Calculations on Y2RuIn3 (P63/mmc) with r²SCAN yield a ΔE_f of -0.5 eV/atom.
With r²SCAN, we obtain for Ba3Al2HfO8 (barium aluminum hafnium oxide) (P-3m1) an electron occupation of the 2p subshell per oxygen atom of 5.2 and an O 2p-band center vs. VBM (occupied states) of -2.25 eV.
Calculations on cubic perovskite TlCoF3 with HSE yield a calculated direct gap E_g^dir of 4.76 eV and a calculated E_g^SOC of 4.74 eV.
With r²SCAN, we obtain for Nb2CuGa intermetallic (P4/mmm) a bulk resistivity times mean free path along the axis where the product is largest of 20.2 ×10⁻¹⁶ Ω m².